Within rSCAN, AsB4P2Sb in P3m1, No. 156 (remark: doubtful: it includes the strain energy of another functional's geometry) is found to have a ΔE_f of -0.1 eV atom⁻¹.